Simulation summary

1. Cr(100) on MnPt(001): r2SCAN+rVV10 separation work 4.80 J/m², shortest interatomic distance across the interface 2.70 Å, contact potential difference Φ(Cr) − Φ(MnPt) -1.35 eV